DFT results

When orthorhombic MgZnPb6S6Se2 in Imm2 is calculated with hybrid DFT (HSE06) (remark: doubtful: the cell and its end members may not have kept one structure), the energy of mixing from MgPb3S3Se and ZnPb3S3Se in the Amm2 structure is 0.352 meV/atom.